Calculated properties

TiTa (space group Cmmm), +1% biaxial strain in the (010) plane | DFT (PBEsol) | volume 17 Å³ per atom
Sn3Sb2Te6 (space group C2/m), +1.5% biaxial strain in the (010) plane | PET-OMAD-S (machine-learned potential) | volume 32 Å³ per atom